* Ba5Ta4O15 (space group P-3m1), Cd substituting for Ta (3-fold site), 1 in 4: r²SCAN substitution energy 11.99 eV
* W2HfO8 (space group P-3m1, trigonal), Ta substituting for W, 1 out of 6: r2SCAN+D3(BJ)-ATM substitution energy 0.85 eV
* AlGa5P6 (space group Pmm2, orthorhombic), Se substituting for P (site 1 of 4), 1 out of 12: GGA-PBEsol substitution energy 0.68 eV
* D88 Zr5Si3, Au substituting for Zr (8-fold site), 1 out of 20: MACE-MPA-0 (machine-learned potential) substitution energy 1.35 eV
* VRbN2 (space group Fd-3m, cubic), C substituting for N, 1 out of 16: r2SCAN+D3(BJ)-ATM (remark: doubtful: the cell's symmetry or starting geometry may have kept it from a lower structure) substitution energy 3.44 eV
* NiPdCoMn (space group P42/mmc, tetragonal), Au substituting for Co, 1 out of 8: GGA-PBEsol substitution energy -0.24 eV
* TiNi3Si8 (space group C2/m), Sb substituting for Si (site 2 of 4), 1 in 24: r2SCAN+SOC (remark: doubtful: it includes the strain energy of another functional's geometry) substitution energy 2.03 eV
* Hf3SrN4 (space group P63/mmc, hexagonal), P substituting for N (6-fold site), 1 out of 24: r2SCAN+rVV10 (remark: doubtful: it includes the strain energy of another functional's geometry) substitution energy 3.06 eV